DFT results

Compound  Symmetry  System  Method  Result  experiment
Zr2Ta2O9  P2/m  -  HSE06  theoretical minimum direct band gap 4.96 eV; theoretical energy gap including spin-orbit interaction 4.19 eV  -
tetragonal SrCaNi2H6  #123  -  r2SCAN  crystal density 4.55 g/cm3; signed distance to the hull of all other phases (positive above) 18 meV atom⁻¹; E_coh 3.20 eV/atom; Fermi-level density of states 0.17 per eV per atom  -
cubic Cs2RbFeF6  #225  -  r2SCAN+U  V/N 19.6 Å³/atom  -
tetragonal Ga4SnSb2Se  #121  -  AMSET without the carriers' screening of phonons (r2SCAN's bands fitted to HSE06's, with spin-orbit coupling)  inverse electron lifetime due to polar phonons in the impurity-free crystal at 600 K 13.2 per ps  -
monoclinic silver metasilicate  #14  temperature: 300  r2SCAN  lattice thermal conductivity along [001] at 300 K obtained by solving the BTE with r2SCAN force constants 1.22 W/mK  -
vanadium aluminum carbide MAX phase  #194  -  r2SCAN, from the Fermi surface  mean plasma energy ħω_p 4.07 eV  -
orthorhombic Ru5Si3  #55  (001) slab  r2SCAN  γ_surf 2.27 J/m²  -
pyrite-type zinc disulfide  -  -  HSE06  magnetic moment per atom 0.00 Bohr magnetons per atom  -
monoclinic NaCuAl2Te4  #12  -  r2SCAN+rVV10  E-modulus 31.2 GPa  -
monoclinic Sr5Ge2N6  #12  -  r2SCAN  crystal density 4.83 g/cm3; signed distance to the hull of all other phases (positive above) 32 meV atom⁻¹; E_coh 4.27 eV/atom  -
orthorhombic Ca3YSi4  #25  -  r2SCAN  crystal density 2.90 g/cm3; signed distance to the hull of all other phases (positive above) 24 meV atom⁻¹; E_coh 4.30 eV/atom; Fermi-level density of states 0.41 per eV per atom  -
rhombohedral scandium(III) selenide  #167  -  r2SCAN  V/N 24.3 Å³/atom  -
orthorhombic ZnCr2N3  #71  -  r2SCAN  bulk modulus K 234 GPa  -
monoclinic Rb6PdGe4Cl24  #12  -  r2SCAN  V/N 30.8 Å³/atom  -
Sr2ZrTi(BO3)4  P-1  gap: own, wavelength: 589, thickness: 500  r2SCAN with independent particles and r2SCAN's gap, at 589 nm  refractive index n at 589 nm (below the direct band gap) 1.96; Δn at 589 nm (for hν < direct E_g) 0.123  -
cadmium silicon phosphide chalcopyrite  -  -  an optimally tuned hybrid with spin-orbit coupling  theoretical energy band gap 2.08 eV  band gap 2.2 eV (chalcopyrite, 298 K)